Calculated properties

1. orthorhombic CrVO4 (Cmcm, #63), T = 300 K: r2SCAN+U 100 × F_cubic/F_harmonic at classical thermal displacements 14, percentage of the inverse lifetime of heat-carrying phonons due to four-phonon collisions 3, 100 × κC/(κP + κC) 1
2. Ba4OCl6 (P6_3mc, #186), T = 300 K: r2SCAN+rVV10 100 × F_cubic/F_harmonic at classical thermal displacements 21, percentage of the inverse lifetime of heat-carrying phonons due to four-phonon collisions 10, 100 × κC/(κP + κC) 18
3. Ag2MnGeTe4 (I-42m, #121), T = 300 K: r2SCAN+rVV10 100 × F_cubic/F_harmonic at classical thermal displacements 24, percentage of the inverse lifetime of heat-carrying phonons due to four-phonon collisions 27, 100 × κC/(κP + κC) 10
4. SmMnSbO (P4/nmm, #129), T = 300 K: r²SCAN 100 × F_cubic/F_harmonic at classical thermal displacements 18, percentage of the inverse lifetime of heat-carrying phonons due to four-phonon collisions 8, 100 × κC/(κP + κC) 2